Computed values

Q: What does ωB97X-D3(BJ) give for gaseous Mo(NHSi(OSiH3)3)(OH)Cl4?
A: The dipole moment is 5.05 D.